Formula & Space group & System & Method & Remark & Result \\
\hline
CMo$_2$ & Pbcn & chlorine trapped by the molybdenum vacancy, V_Mo-trapped Cl, 3 Mo/4 C coordination, host C relaxed away from lattice sites, V_Mo formation counted, Cl delivered by HCl with H$_2$ evolved, pure Mo reference & RPBE on rescaled r2SCAN geometries & not checked against measurements & solution energy without ZPE correction 4.77 eV; solution energy E$_{sol}$ with r²SCAN ZPE 4.78 eV \\
amorphous Ga-Zn oxide (Ga:Zn = 1:5) & - & O atom (neighbours Zn at 1.87 Å (which has 4 O), Zn at 1.91 Å (4 O), Zn at 2.01 Å (4 O), Zn at 2.02 Å (4 O)), defect-free, quenched sample 6, 1 eV broadening, energy scale calibrated to ZnO's measured peak & r2SCAN with a full core hole & not checked against measurements; a learned potential made the glass & X-ray absorption cross-section σ at O K-edge peak 1 of 2 1.13 Mb; X-ray absorption cross-section σ at the 2nd of 2 O K-edge peaks 0.50 Mb \\
α-cristobalite SiO$_2$ (101) with silanol number α$_{OH}$ = 4.9 nm⁻² (single silanols) & - & S atom (in C2H6OSSb; bonded to H and Sb) of the adsorbed product of the step O-Sb(OEt)2* + H2S → O-Sb(OEt)(SH)* + EtOH (earlier: Sb(OEt)3 binds at O-H and loses OEt as EtOH), surface concentration Γ = 0.61 nm⁻² & PBEsol ΔSCF on r2SCAN+rVV10 geometries & not checked against measurements; the product may have lower forms; less sure, as electrons probably drifted into a level that the hole pulls down & S 2p3/2 binding energy shift relative to S bonded to 2 H in gas-phase H$_2$S -1.86 eV \\
α-AlF$_3$(01$\bar{1}$2) at its sixfold-coordinated site & - & ligand transfer F* + HCOOH → HCOO* + HF, which hands HCOO to a top Al atom (originally bonded to 6 F), 1.92 nm² surface cell & r2SCAN+rVV10 & not checked against measurements & adsorption energy before reaction (negative if bound) -2.17 eV; reaction energy at infinite separation of both reactants and products -1.12 eV \\
HfZrO4 & Pc & Sc on Hf's site next to Y on Hf's site, polar orthorhombic phase, Hf and Zr in alternate (001) planes, charge -1, spin 1/2, about C1 symmetry, nucleus: Zr with 7 O at 2.04 to 2.24 Å, 2.14 Å from the atom with the most spin & r2SCAN on HSE06 geometries & this charge is never the stable one; the isotropic part is numerically unsure by about 3 MHz; the isotropic part lacks core polarization; in a test radical the isotropic part was over 25% off the all-electron value & a$_{iso}$(⁹¹Zr) 5.91 MHz \\
β-N$_4$Si$_3$ & P6$_3$/m & interstitial hydrogen atom complexed with a vacant silicon site, total spin moment of 0 μB in the -1 charge state and 1 μB in the -2 charge state, with a metastable structure in the -2 charge state & HISS & one charge is never the lowest (negative U); this method missed its lab check & ε(-2/-1) − E$_v$ 3.01 eV; E$_c$ − ε(-2/-1) 3.61 eV \\
amorphous indium gallium oxide with an atomic In:Ga ratio of 2:1 & - & O atom (bonded to 1 In and 2 Ga; 3.59 Å from the defect) at an O vacancy (charge +2; the missing O was bonded to 2 In and 1 Ga; nearest metals Ga at 2.0 Å, In at 2.3 Å, In at 2.6 Å, Ga at 2.9 Å and Ga at 3.7 Å) & LAK on r2SCAN geometries & such values missed their lab check; a learned potential made the glass; the sign means little, as η is near 1 & nuclear quadrupole coupling constant C_Q of ¹⁷O -3.62 MHz \\
O vacancy near the a-Al$_2$O$_3$/monolayer-MoS$_2$ interface & - & 6.3 Å from interface 2 in a-Al$_2$O$_3$, coordinated by 3 Al & HSE06+D3(BJ) & one site in one model; includes a wider rearrangement of the stack; not converged with the cell's size; an unsure charge correction; a lower structure may be missing; this method missed its lab check & effective correlation energy U for defect charge q = +1 -2.67 eV \\
polar orthorhombic (Pca21) HfO$_2$ with Gd on 6.25% of the cation sites and compensating vacancies on 1.56% of the O sites & - & (111)-oriented film at +3% epitaxial strain, biaxial, one Hf$_{30}$Gd$_2$O$_{63}$ special quasirandom structure, uniform switching through the t-phase & HSE06 on r2SCAN+rVV10 geometries & the tetragonal structure is no minimum here, so the path may pass by others; 4f levels left out & theoretical VBM–CBM gap (at the transition state) 5.05 eV \\
4H-CSi & P6$_3$mc & vacant silicon site complexed with boron replacing carbon, Si at the h site, C at the k site, total moment 1 μB for q = +2 and 0 μB for q = +1, metastable geometry for q = +1 & HISS & it has rearranged away from the named sites; a lower state was found; one charge is never the lowest (negative U); the same atoms are lower as another defect & ΔQ in the one-dimensional configuration coordinate diagram (+2/+1) 0.93 amu^½ Å; maximum atomic displacement between charge states +2 and +1 0.10 Å \\
[Sn(C$_6$H$_4$O$_2$)$_2$(H$_2$O)$_2$] (solvent: water) & - & octahedral, singlet, ligand bound by 4 phenolic O; ligand, in any protonation state: catecholate & ωB97M-V/SMD//B3LYP-D4 with 12 explicit outer waters & - & net intrinsic atomic orbital charge of the outer-sphere water molecules 0.17 e \\
diffusion of the Si vacancy along the coincidence interface of C54 TiSi2(001) with Ta-terminated WC-type TaN(0001) & - & matched at 7:19 surface cells, rotated by 4.2°, TaN strained by -1.2% and -1.8%, with a the shortest axis and c the longest & r2SCAN & this method missed its lab check; an idealized interface; the host has moments that may be an artifact & migration activation energy E$_a$,m parallel to [110] 0.84 eV; migration barrier in the plane, perpendicular to [110] 0.84 eV; lowest-direction migration energy relative to bulk 0.45 eV; migration barrier in the easiest direction minus the bulk's, plus the segregation energy -1.11 eV \\
atomic Al adsorbed on Al/Sc-terminated Al3Sc(111) precovered with 15.3 Al per nm² & - & 2.03 nm² cell & r2SCAN+rVV10//rev-vdW-DF2 & the same calculation in rev-vdW-DF2 missed its lab check on clean surfaces; an adsorbed state may be short-lived & formation energy referenced to solid Al 0.51 eV \\
h-BN & P6$_3$/mmc & boron on the nitrogen site complexed with aluminum replacing boron, at the measured lattice, charge +1, spin 1/2, about Cs symmetry, nucleus: Al with 3 N at 1.77 to 1.99 Å, part of the defect, 2.19 Å from the atom with the most spin & DD-PBE0 on HSE06 geometries & the sign means little, as η is near 1 & quadrupole coupling constant C$_Q$(²⁷Al) 15.9 MHz \\
S-covered Rh(111) at a coverage of 16.1 S atoms/nm², starting from the clean surface & - & 0.75 nm² surface cell & rev-vdW-DF2//r2SCAN+rVV10 & a rebuilt layer, which a real surface needn't reach; r2SCAN+rVV10 missed its lab check on level shifts; r2SCAN+rVV10's magnetism here may be an artefact & Φ 5.23 eV; work function change upon surface modification -0.21 eV \\
amorphous In-Ga-Zn oxide (In:Ga:Zn = 2:1:3) & - & O atom (bonded to 4 In; 3.62 Å from the defect) at an O vacancy holding one H (charge +1; as H on metal; the missing O was bonded to 1 In and 2 Zn; nearest metals Zn at 1.8 Å, In at 2.0 Å, Zn at 2.6 Å, Zn at 3.4 Å and Zn at 3.4 Å) & LAK on r2SCAN geometries & such values missed their lab check; a learned potential made the glass & nuclear quadrupole coupling constant C_Q of ¹⁷O -3.18 MHz \\
Ga3AlP4 & P-43m & Ba on Al's site, an ordered alloy, with the pure elements as reservoirs & HSE06 & not checked against measurements & defect formation enthalpy with the Fermi energy at midgap 3.02 eV; most stable charge state with the Fermi level at midgap -1 e; E$_{form}$ at the VBM (q = +1) 2.90 eV; E$_{form}$ at the VBM (q = 0) 3.29 eV; E$_{form}$ at the VBM (q = -1) 4.17 eV \\
the reaction Al(C2H5)(EtCp)* → Al(C2H5)* + (EtCp)* on Al-terminated NiAl(100) & - & - & harmonic transition-state theory on RPBE//rev-vdW-DF2 & an adsorbate's ring lies on the surface, and has nearly left its metal; no saddle, as the path falls straight to the products & log10 of the forward rate coefficient in s⁻¹ at 200 °C 12.8; log10 of the forward rate coefficient in s⁻¹ at 300 °C 12.8; log10 of the forward rate coefficient in s⁻¹ at 400 °C 12.9 \\
amorphous Ga-Zn oxide (Ga:Zn = 2:1) & - & O atom (bonded to 2 Ga and 1 Zn at 1.86 to 2.09 Å), defect-free, quenched sample 3 & r2SCAN with semicore states & such values missed their lab check; a learned potential made the glass & nuclear quadrupole coupling constant C_Q of ¹⁷O 4.89 MHz \\
tetragonal polymorph of HfO$_2$ (P42/nmc) with 9.38% of its cation sites taken by La and 9.38% by V & - & cell and ions relaxed to zero stress, single Hf$_{26}$La$_3$V$_3$O$_{64}$ SQS cell & r2SCAN+rVV10 & the tetragonal cell is distorted, and is tetragonal only on average & O effective coordination number 2.8; d$_{mean}$(O), bond length 2.068 Å \\
aqueous reaction of the HF$_2$⁻ ion with Y(OH)$_2$(H$_2$O)–OSi(OH)$_3$ (a molecular model of yttrium silicate) to cleave the Y–O linkage & - & 3 added explicit waters, c(etchant) = 1 mol/L, via initial addition of the new group to the metal & ωB97M-V/SMD//B3LYP-D4 & this method missed its lab check; includes the metal's uptake of water; the metal may hold too few waters; forms with a further bridge, which can be much lower, were left out & third-step (Y–O bond scission) transition-state electronic energy relative to the reactants at infinite separation -166.5 kJ mol⁻¹ \\
amorphous indium gallium oxide with an atomic In:Ga ratio of 1:1 & - & Ga atom (bonded to 5 O; 2.61 Å from the defect) at an O vacancy with one H 2.4 Å away (charge -1; as H on metal; the missing O was bonded to 1 In and 2 Ga; the metals nearest to the vacant site are Ga at 1.3 Å, In at 1.9 Å, Ga at 2.2 Å, Ga at 3.6 Å and In at 3.6 Å) & r2SCAN & not checked against measurements; a learned potential made the glass; metals trap two of the electrons, and in HSE06 such forms are almost never as stable as charge +1; without the cell's charged background, about 0.2 eV higher per unit of positive charge; with the core hole its sign may differ & initial-state ΔBE(Ga 1s) vs. the Ga mean in the defect-free film -0.45 eV; change in the atom's initial-state Ga 1s binding energy on introducing the defect -0.60 eV \\
AlNi$_3$ & Pm$\bar{3}$m & Ni lattice sites left vacant at random, starting from ferromagnetic order, with defects on 8% of nickel positions, or 5.8 out of 100 sites in the crystal & PBEsol & - & typical nearest-neighbor distance d(Al–Al) 3.41 Å; typical distance d(Al–Ni) to the closest Ni atom 2.44 Å; typical nearest-neighbor distance d(Ni–Ni) 2.45 Å \\
O$_2$Ru & P4$_2$/mnm & sulfur trapped by the ruthenium vacancy, Ru vacancy creation plus S insertion beside 3 O, chemical potentials set by S$_2$ gas and pure ruthenium & PBEsol on rescaled r2SCAN geometries & not checked against measurements; run without spin, though r2SCAN would give the crystal moments & solution energy without ZPE correction 1.52 eV; solution energy E$_{sol}$ with r²SCAN ZPE 1.59 eV \\